{"compound": "trigonal Bi₂TaS₃", "space_group": "P3̄m1, No. 164", "system": "under 1 GPa pressure", "method": "DFT (r2SCAN)", "remark": "doubtful", "DOS at the Fermi level [states/eV per atom]": 0.595}
{"compound": "cubic MgNi₂In", "space_group": "Fm3̄m, No. 225", "system": "at the lattice parameters of MgAg₂In", "method": "DFT (LDA)", "DOS at the Fermi level [states/eV per atom]": 0.709, "average vF [10⁵ m/s]": 5.338}